According to r2SCAN on r2SCAN+rVV10 geometries, a C atom (bonded to 2 H, O and C; one of 4 alike) of intact adsorbed Si(OEt)4 on bare Al(111) (coverage 0.91 per nm²) (remark: the hole is probably overscreened in this small cell) has a QTAIM charge of C in the presence of the core hole, including the hole's charge of -0.61 e and a Bader electrons gained by the adsorbate upon core-hole creation (overestimates the charge transfer) of 0.43. According to transition-state theory on r2SCAN+rVV10, the etch step CCl4(g) → CCl3 (on 2 Mg) + Cl (on 2 Mg), where the CCl3 is held only through its Cl, with no bond from its C to the surface (CCl4 breaking its C-Cl bond) on clean MgO(100) surface (1.41 nm² cell) (remark: not checked against measurements; the saddle may be that of another motion) has a log10 of the reaction rate per free site in s⁻¹ from the gas phase at 1 Torr and 25 °C of -11.8, a log10 of the reaction rate per free site in s⁻¹ from the gas phase at 1 Torr and 250 °C of -5.0, a log10 of the reaction rate per free site in s⁻¹ from the gas phase at 1 Torr and 600 °C of -1.2, a log10 of the rate constant in s⁻¹ for reaction from the adsorbed state at 25 °C of -9.0, a log10 of the rate constant in s⁻¹ for reaction from the adsorbed state at 250 °C of 1.2 and a log10 of the rate constant in s⁻¹ for reaction from the adsorbed state at 600 °C of 6.7.